DFT results

## cubic carbon dioxide (CO<sub>2</sub>) (Pa-3, cubic)
r2SCAN+rVV10 results
mean Bader basin volume (C): 4.1 Å³
mean Bader basin volume (O): 18.0 Å³

## UCs2Te3O12 (R-3m)
r2SCAN meta-GGA results
mean Bader basin volume (Cs): 37.2 Å³
mean Bader basin volume (U): 15.6 Å³
mean Bader basin volume (Te): 9.1 Å³
mean Bader basin volume (O): 15.0 Å³

## cubic Rb<sub>2</sub>YPuO<sub>6</sub> (Fm-3m, cubic)
r2SCAN+U results
mean Bader basin volume (Rb): 22.0 Å³
mean Bader basin volume (Y): 12.7 Å³
mean Bader basin volume (Pu): 12.8 Å³
mean Bader basin volume (O): 14.6 Å³

## hexagonal Mg<sub>14</sub>MnSb (P-6m2, hexagonal)
r2SCAN meta-GGA results
mean Bader basin volume (Mg): 13.4 Å³
mean Bader basin volume (Mn): 56.7 Å³
mean Bader basin volume (Sb): 50.3 Å³

## orthorhombic Y<sub>6</sub>Pd<sub>5</sub>Au (Immm, orthorhombic)
r2SCAN meta-GGA results
mean Bader basin volume (Y): 15.5 Å³
mean Bader basin volume (Pd): 27.5 Å³
mean Bader basin volume (Au): 29.6 Å³

## triclinic dichromium pentoxide (Cr<sub>2</sub>O<sub>5</sub>) (P-1, triclinic)
r2SCAN+U+rVV10 results
mean Bader basin volume (Cr): 7.4 Å³
mean Bader basin volume (O): 15.2 Å³

## monoclinic Mg<sub>17</sub>InAl<sub>11</sub> (Cm, monoclinic)
r2SCAN meta-GGA results
mean Bader basin volume (Mg): 8.5 Å³
mean Bader basin volume (In): 41.7 Å³
mean Bader basin volume (Al): 35.8 Å³

## monoclinic europium(II) thiocyanate (Eu(SCN)<sub>2</sub>) (C2/c, monoclinic)
r2SCAN meta-GGA results
mean Bader basin volume (Eu): 19.5 Å³
mean Bader basin volume (C): 10.0 Å³
mean Bader basin volume (N): 17.7 Å³
mean Bader basin volume (S): 27.0 Å³

## monoclinic K<sub>2</sub>Cu<sub>2</sub>MgCl<sub>6</sub> (C2/m, monoclinic)
r2SCAN+rVV10 results
mean Bader basin volume (K): 21.7 Å³
mean Bader basin volume (Cu): 15.2 Å³
mean Bader basin volume (Mg): 5.5 Å³
mean Bader basin volume (Cl): 30.6 Å³

## La2ZrAg (P4/mmm)
r2SCAN meta-GGA results
mean Bader basin volume (La): 26.7 Å³
mean Bader basin volume (Zr): 32.7 Å³
mean Bader basin volume (Ag): 28.6 Å³

## tetragonal NaNdTiO<sub>4</sub> (P4/nmm, tetragonal)
r2SCAN meta-GGA results
mean Bader basin volume (Na): 9.0 Å³
mean Bader basin volume (Nd): 15.8 Å³
mean Bader basin volume (Ti): 7.0 Å³
mean Bader basin volume (O): 14.6 Å³

## triclinic C<sub>22</sub>H<sub>28</sub>I<sub>2</sub>N<sub>4</sub>O<sub>2</sub>PtS<sub>2</sub> (P-1, triclinic)
r2SCAN+rVV10 results
mean Bader basin volume (N): 13.0 Å³
mean Bader basin volume (H): 6.2 Å³
mean Bader basin volume (Pt): 23.9 Å³
mean Bader basin volume (C): 9.6 Å³
mean Bader basin volume (O): 18.0 Å³
mean Bader basin volume (S): 26.9 Å³

## BaCu3O4 (Cmmm)
r2SCAN meta-GGA results
mean Bader basin volume (Ba): 23.8 Å³
mean Bader basin volume (Cu): 13.4 Å³
mean Bader basin volume (O): 13.9 Å³

## tetragonal Hf<sub>3</sub>ZrRh<sub>2</sub> (P4/mmm, tetragonal)
r2SCAN meta-GGA results
mean Bader basin volume (Hf): 16.8 Å³
mean Bader basin volume (Zr): 19.5 Å³
mean Bader basin volume (Rh): 21.7 Å³

## orthorhombic CaRuB<sub>4</sub> (Cmmm, orthorhombic)
r2SCAN meta-GGA results
mean Bader basin volume (Ca): 10.8 Å³
mean Bader basin volume (Ru): 14.2 Å³
mean Bader basin volume (B): 8.9 Å³

## monoclinic Cs<sub>2</sub>LaYSe<sub>4</sub> (P2/m, monoclinic)
r2SCAN+rVV10 results
mean Bader basin volume (Cs): 38.0 Å³
mean Bader basin volume (La): 22.2 Å³
mean Bader basin volume (Y): 15.8 Å³
mean Bader basin volume (Se): 39.2 Å³